1. α-cristobalite SiO₂(101) surface with 4.9 single silanol groups per nm², Al atom (bonded to 2 C and Cl, and to O of the surface) of intact adsorbed [AlMe2Cl]2, 0.61 nm⁻² coverage: HSE06 ΔSCF on r2SCAN+rVV10 geometries (remark: its lab check passed, but had no case like this; partly dissociated, with a bond stretched by over 18%; its calibration, in a metal, may not carry over) core-level Al 2p3/2 binding energy (from the vacuum level of the adsorbate-free surface, calibrated to one measured line) 79.43 eV
2. bare Al(111), surface Al atom (bonded to 3 Al, and to F and N of the adsorbate; 1.1 Å above the adsorbate-free surface's top heavy atom) beside reacted NF3 (split into N (on Al) and 3 × F (on Al)), coverage 0.91 per nm²: RPBE ΔSCF on r2SCAN+rVV10 geometries (remark: its lab check passed, but had no case like this; other products may be lower) core-level Al 2p3/2 binding energy (from the Fermi level, calibrated to one measured line) 73.10 eV, core-level Al 2p3/2 binding-energy shift (relative to the substrate's own line) 0.46 eV
3. clean AlN(10-10) slab, surface Al atom (bonded to 3 N, and to N of the adsorbate; level with the adsorbate-free surface's top heavy atom; Al-N 1.85 to 1.97 Å, Al-adsorbate N 1.95 Å) beside reacted Ta(NMe2)5 (split into C8H24N4Ta (on Al and N) and C2H6N (on Al)), 0.59 nm⁻² coverage: HSE06 ΔSCF on r2SCAN+rVV10 geometries (remark: its lab check passed, but had no case like this; its calibration, in a metal, may not carry over; other products may be lower) core-level Al 2p3/2 binding energy (from the vacuum level of the adsorbate-free surface, calibrated to one measured line) 78.51 eV